With DFT-r2SCAN, we obtain for monoclinic Sn₈Se₃S₅ [No. 8] (remark: doubtful: it includes the strain energy of another functional's geometry) a formation energy referenced to the Pnma phases of SnS and SnSe of 4.393 meV/atom.
Calculations on monoclinic Sn₈Se₇S [No. 8] with DFT-HSE06 (remark: doubtful: it includes the strain energy of another functional's geometry) yield a formation energy referenced to the Pnma phases of SnS and SnSe of 0.892 meV/atom.